1. 4H-SiC (P63mc), interstitial P, 4H polytype, charge +1, no free-carrier scattering, averaged over directions: r2SCAN + T-matrix and Boltzmann transport (remark: this method missed its lab check on dopants that give free carriers; the defect's scattering is probably a little low; rough, as it's largely extrapolated to long waves) lattice thermal conductivity at 300 K (1e21 defects/cm³) 61.9 W/(m K)